Computed values

* monoclinic ZrO2 [P21/c], Hf on Zr's site next to Ta on Zr's site, charge 0, spin 1/2, about C1 symmetry, nucleus: Zr with 7 O at 2.05 to 2.29 Å, 3.44 Å from the atom with the most spin: PBEsol on HSE06 geometries (remark: not checked against measurements) ⁹¹Zr quadrupole coupling constant C_Q -21.5 MHz